## alpha-cristobalite SiO2 (101) surface carrying 4.9 × 10¹⁴ single silanols/cm², those unreacted O-H bonds that were held in place (3 per cell) around the step O-HfCl3* + O → O-HfOCl2* + Cl (earlier: HfCl4 binds at O-H and loses Cl as HCl), 1.6 nm² cell
finite-field PBEsol results
remark: not checked against measurements; the product may have lower forms; each bond is taken as a local mode
summed infrared intensity of their stretches (after the step, field normal to the surface): 175 km/mol

## reaction Co(tmeda)Cl2* → Co(tmeda)Cl* + Cl* on Co/Si-terminated CoSi(100) precovered with 14.1 Si per nm², 1.56 nm² cell, tmeda: tetramethylethylenediamine
optB88-vdW//rev-vdW-DF2 results
remark: the same calculation in rev-vdW-DF2 missed its lab check on clean surfaces' barriers; the surface itself rearranges
energy of the transition state relative to the gas-phase reactant: -2.23 eV

## beta-gallium oxide, H_i–C_O complex, on the O site with 3 Ga neighbours at a mean 1.91 Å, net spin 1 μB at charge +2 and 0 μB at charge +1, in a metastable form at charge +1
DFT (r2SCAN) results
remark: it has rearranged away from the named sites; one charge is never the lowest (negative U); from an extrapolated curve; such barriers missed their lab check, and real ones can be far lower
classical capture barrier from the configuration-coordinate curves (electron capture at charge +2): 0.00 eV

## monoclinic hafnium oxide, S_O–Lu_Hf complex, charge +3, on the O site with 3 Hf at 2.04 to 2.14 Å, atom: O with 1 S at 1.58 Å, 1 Hf at 2.21 Å and 1 Lu at 2.33 Å, 1.6 Å from the defect
PBEsol ΔSCF on r²SCAN geometries results
remark: such values missed their lab check
core-level O 1s binding-energy shift (relative to the same site in the perfect crystal): 3.00 eV
core-level O 1s binding-energy shift (relative to the mean over O's sites in the perfect crystal): 2.76 eV

## zircon-type hafnium silicate, Zn_Hf, charge -1, spin 1/2, about Cs symmetry, nucleus: O with 1 Si at 1.57 Å and 1 Hf at 2.09 Å, 2.54 Å from the atom with the most spin
r²SCAN on HSE06 geometries results
remark: this charge is never the stable one
net spin on the atom (in its Voronoi cell): 0.125 electrons

## α-alumina, Ca_Al, charge 0, spin 1/2, about C1 symmetry, nucleus: Al with 6 O at 1.80 to 2.03 Å, 1.96 Å from the atom with the most spin
DD-PBE0 on HSE06 geometries results
quadrupole coupling eQVzz/h of ²⁷Al: 5.11 MHz
net spin on the atom (in its Voronoi cell): -0.008 electrons

## rutile tin dioxide, V_Sn–Ta_Sn complex, charge -2, spin 1/2, about C1 symmetry, nucleus: O with 2 Sn at 2.07 to 2.10 Å, with the most spin
hybrid DFT (HSE06) results
principal ¹⁷O hyperfine value (smallest in size): 81.6 MHz
principal ¹⁷O hyperfine value (middle in size): 85.7 MHz
principal ¹⁷O hyperfine value (largest in size): -317 MHz
core-polarization part of the isotropic ¹⁷O hyperfine coupling: 114 MHz

## non-crystalline In-Zn oxide of metal composition In:Zn = 1:5, Zn atom (bonded to 4 O at 1.92 to 2.03 Å), defect-free, quenched sample 4
HSE06 on r²SCAN geometries results
remark: such values missed their lab check; a learned potential made the glass
quadrupole coupling C_Q of ⁶⁷Zn: 13.5 MHz

## non-crystalline In-Zn oxide of metal composition In:Zn = 1:3, O atom (bonded to 1 In and 3 Zn; 3.62 Å from the defect) at an O vacancy holding one H (charge -1; as H on metal; the missing O was bonded to 3 In and 1 Zn; nearest metals Zn at 1.8 Å, In at 1.9 Å, Zn at 2.0 Å, In at 2.8 Å and In at 3.7 Å)
DFT (r2SCAN) results
remark: not checked against measurements; a learned potential made the glass; it may ionize in a larger cell; metals trap two of the electrons, and in HSE06 such forms are almost never as stable as charge +1; includes a lasting rearrangement of the glass; without the cell's charged background, about 0.2 eV higher per unit of positive charge; with the core hole its sign may differ
initial-state O 1s binding-energy shift (relative to its element's mean in the defect-free film): -0.08 eV
initial-state O 1s binding-energy shift (relative to the same atom without the defect): -0.05 eV

## unfunctionalized Cu2O(111), ordered monolayer of the carboxylic acid C12H25NO2 (R-COOH → RCOO* + H*, R = 11-aminoundecyl, H* on a surface anion), 4.84 molecules per nm², 3 per cell
rev-vdW-DF2 results
remark: this kind of calculation missed its lab check; a non-stoichiometric surface may be more stable; not every molecule is bonded to the surface; protons moved, so the layer isn't quite the equation's product; includes a rearrangement of the surface
monolayer thickness (from the uncoated surface's top atom to the molecules', not counting H): 15.2 Å

## Pt2Si (diplatinum silicide) (space group I4/mmm), free-standing 0.92 nm diameter [110] nanowire, 24 atoms per repeat, as Pt16Si8
DFT (r2SCAN) results
remark: this method missed its lab check on elements' work functions; counted from a Fermi level inside its gap
work function: 4.97 eV

## diffusion of the pair of substitutional Mg and a vacancy on Si sites along the (114)[1-10] symmetric tilt grain boundary in C11b MoSi2
DFT-PBEsol results
remark: not checked against measurements; may be too low, as the bulk's cell is small
migration barrier in the easiest direction minus the bulk's, plus the segregation energy: -2.43 eV

## InF3(01-12), reaction In(acnac)* + 2 F* → In vacancy + InF2(acnac)(g) (acnac = 4-iminopent-2-en-2-olate) at a top In atom (originally bonded to 6 F), 1.17 nm² cell
HSE06-D3(BJ)//r²SCAN+rVV10 results
remark: not checked against measurements
desorption energy of the etch product: 4.36 eV

## C-type yttrium oxide, H_i–Ca_Y complex, in its lowest form at each charge
HSEsol results
remark: not checked against measurements
relaxation volume (charge 0): 3.9 Å³
slope of the formation energy with tensile biaxial strain in the (001) plane (charge 0, minimum over orientations): -61 meV/%
slope of the formation energy with tensile biaxial strain in the (001) plane (charge 0, maximum over orientations): -6 meV/%
slope of the formation energy with tensile strain under uniaxial stress along [110] (charge 0, minimum over orientations): -38 meV/%
slope of the formation energy with tensile strain under uniaxial stress along [110] (charge 0, maximum over orientations): 2 meV/%

## tetragonal SrTiO3 (space group I4/mcm), Co on Ti's site, charge +1, spin 1, about C1 symmetry, nucleus: Sr with 12 O at 2.66 to 2.87 Å, 3.33 Å from the atom with the most spin, mean of 3 alike
DD-PBE0 on HSE06 geometries results
remark: a lower, rearranged state exists; some of the distortion may be the host's own; the isotropic part lacks core polarization
isotropic ⁸⁷Sr hyperfine coupling a: -0.91 MHz
axial ⁸⁷Sr hyperfine coupling b (A∥ = a + 2b): -0.28 MHz

## reaction of SiH3(CH3) with H2O2 in water to give SiH2(OH)(CH3) and H2O, undissociated molecules at 1 mol/L in pure water, no explicit solvent
ωB97M-V/SMD//B3LYP-D4 results
remark: checked against only a few measurements
Gibbs energy of reaction at 25 °C: -423.4 kJ/mol
electronic energy of reaction: -440.0 kJ/mol

## Si–O scission by 2 HF(aq) in the Si(OSiH3)(OH)2-OH cluster representing SiO2, 3 further explicit waters, etchant at 1 mol/L, its parts already together, associative path
ωB97M-V/C-PCM//B3LYP-D4 results
remark: this method missed its lab check; the change with temperature is unreliable
log10 of the Eyring rate per bond in s⁻¹ (80 °C, 1 mol/L of preassociated etchant): 1.3

## reaction Zr(CH3O)(MeCp)* → Zr(MeCp)* + CH3O* on Al-terminated D023-ZrAl3(110)
r²SCAN+rVV10//rev-vdW-DF2 results
remark: this method puts whole depositions too far uphill
reaction energy (each species adsorbed separately): -0.08 eV

## non-crystalline La2O3, reaction La-O + NH3 → La-NH2 + H-O of one molecule with one La-O bond, at one 2.34 Å bond picked as typical, with the attacked La bonded to 7 O, and the leaving O to 4 La at angles of 96°, 102° and 102° to the bond
r²SCAN on r²SCAN+rVV10 geometries results
remark: not checked against measurements; a learned potential made the glass; other bonds change too; the search is unsure in glasses with a metal
energy of the molecule beside the bond before it reacts (relative to the free gas and the empty glass): 0.10 eV

## Ga on Hf's site near the interface of amorphous HfO2 on amorphous InGa3Zn2O8, 1.9 Å into the amorphous HfO2 from interface 1, at a site bonded to 6 O
DFT (r2SCAN) results
remark: one site in one model; a metastable level in HSE06; involves a charge at which the stack's own anions bond to each other; not converged with the cell's size; the same calculation in HSE06 missed its lab check
transition level above valence band of amorphous InGa3Zn2O8 (+1/0): 1.04 eV

## F-43m phase of GaAs with P-for-As substitution at 6.25% of the As positions (doping level 1.4×10²¹ cm⁻³), periodic array of neutral dopants, at the undoped r2SCAN lattice, no spin-orbit coupling
LAK on r²SCAN geometries results
remark: not checked against measurements
number of free carriers per dopant in the host's bands: 0.00

## Ru(acac)3(ads) → Ru(CH3C(O)CHC(CH2)O)(acac)2(ads) + H(ads) on NH-precovered Ru(0001) (5.7 NH/nm²), 1.59 nm² cell, acac: acetylacetonate
rev-vdW-DF2 results
remark: this method missed its lab check on clean surfaces' barriers
activation barrier from the adsorbed reactant: 0.16 eV

## h-boron nitride, Be_B–B_N complex, at the measured lattice, charge 0, spin 1/2, about Cs symmetry, nucleus: N with 3 B at 1.41 to 1.46 Å, 2.66 Å from the atom with the most spin, mean of 2 alike
r²SCAN on HSE06 geometries results
remark: in a test radical the isotropic part was over 25% off the all-electron value
isotropic ¹⁴N hyperfine coupling a: 1.83 MHz
axial ¹⁴N hyperfine coupling b (A∥ = a + 2b): 1.71 MHz

## Al7N8Sc (space group Cm), Ta_i, an ordered alloy
DD-RSH-CAM results
remark: a lower state may be missing; a charge may not be stable; a further charge may be stable; this method missed its lab check
lowest stable charge: -3 e

## MgZnO2 (Pmc21) with Ge replacing 6.25% of the Zn atoms, i.e. 1.3×10²¹ Ge atoms per cm³, ordered alloy, periodic array of neutral dopants, at the undoped r2SCAN lattice, site symmetry m, no spin-orbit coupling
DFT (r2SCAN) results
remark: not checked against measurements; another form is close in energy, and other methods may prefer it
band velocity relative to the undoped band's (corrected for the array's band folding, conduction band, at the level that one electron per dopant would reach): 0.93
spectral weight kept by the unfolded band (conduction band, at the level that one electron per dopant would reach): 78 %
share of the band on Ge (conduction band, at the level that one electron per dopant would reach): 3.7 %
share of the band on the replaced atom before doping (conduction band, at the level that one electron per dopant would reach): 1.9 %

## aqueous peracetic acid oxidation of Si–H in Si(SiH3)2F-H with HF present, a cluster model of Si, 3 further explicit waters, etchant at 1 mol/L, its parts already together, multistep oxidation
ωB97M-V/SMD//B3LYP-D4 results
remark: this method missed its lab check; the change with temperature is unreliable
Gibbs energy barrier at 80 °C (largest rise from the reactants or any minimum reached first): 110.3 kJ/mol
log10 of the Eyring rate per bond in s⁻¹ (80 °C, 1 mol/L of preassociated etchant): -3.4

## amorphous In-Ga-Zn oxide (In:Ga:Zn = 5:1:6), O atom (bonded to 3 In and 1 Zn; 3.05 Å from the defect) at an O vacancy holding one H (charge -1; as H on metal; the missing O was bonded to 3 In and 1 Zn; nearest metals Zn at 1.7 Å, In at 1.9 Å, In at 2.7 Å, Zn at 3.1 Å and In at 3.2 Å)
DFT (r2SCAN) results
remark: such values missed their lab check; a learned potential made the glass; metals trap two of the electrons, and in HSE06 such forms are almost never as stable as charge +1; the sign means little, as η is near 1
quadrupole coupling C_Q of ¹⁷O: 1.44 MHz
field-gradient asymmetry η: 0.98

## initially bare GaAs(110), after adsorbing 4.4 HCl per nm², 1.35 nm² cell
r²SCAN+rVV10 results
mean Bader charge before the modification (surface Ga bonded to 1 Cl of the added atoms): 0.68 e
mean Bader charge after the modification (surface Ga bonded to 1 Cl of the added atoms): 1.04 e
mean length of the intact back bonds to As before the modification (surface Ga bonded to 1 Cl of the added atoms): 2.416 Å
mean length of the intact back bonds to As after the modification (surface Ga bonded to 1 Cl of the added atoms): 2.437 Å

## an O vacancy near the interface of amorphous SiO2 on β-Ga2O3(-201), 5.1 Å into the amorphous SiO2 from interface 1, total charge 0, reaction: Si-Si + H2O → Si-OH + H-Si
HISS results
remark: one path at one site in one model; an end point may not be fully relaxed; not checked against measurements
energy of the initial state relative to the neutral site alone and H2O in the gas: 0.36 eV
energy of the transition state relative to the neutral site alone and H2O in the gas: 1.81 eV
energy of the final state relative to the neutral site alone and H2O in the gas: -1.05 eV

## Pca2_1 ZrO2 (100) slab in vacuum (6 cation layers), polar axis c, 1×2 cell, bare, doped with 2 Sm for Zr and 1 O vacancy per 51 Å² cell, dopants in the second cation layer
one-shot HSE06 on r²SCAN+rVV10 orbitals and geometries results
remark: not checked against measurements
solution energy (taking up bixbyite Sm2O3 and giving off monoclinic ZrO2): 0.573 eV per Sm

## dangling bond on a Ge atom bound to three Si atoms in the vicinity of the unstrained Si0.75Ge0.25(001)–SiO2 interface, 0.5 Å into the Si0.75Ge0.25 from interface 2, total charge 0, reaction: Ge• + NH3 → Ge-NH2 + H
RPBE results
remark: one path at one site in one model; the bonds that change differ from those named; the released atom ends up bonded, not free; the products have a lower arrangement; not checked against measurements
energy of the final state relative to the neutral dangling bond alone and NH3 in the gas: 1.80 eV

## wurtzite aluminum nitride (space group P6_3mc), V_N–Hf_Al complex, net spin 2 μB at charge 0 and 1 μB at charge -1
HISS results
remark: such values missed their lab check
emission width at 0 K (electron capture at charge 0): 0.52 eV
emission width at 0 K (hole capture at charge -1): 0.54 eV